Calculated properties

isolated Mo adatom on Cu(100) with 25% Mg in the top layer / r²SCAN+rVV10 (remark: the added element's arrangement is assumed) / minimum adatom–Cu distance at the TS of the lowest-barrier hop: 2.47 angstrom / height h at the TS of the most favorable hop, above the top atom of the clean surface: 1.83 angstrom / net Bader charge at the saddle point of the lowest-energy hopping path: -0.08 e / abs(m_s) of the adatom from Hirshfeld partitioning, saddle point of the lowest-barrier hop: 4.54 Bohr magnetons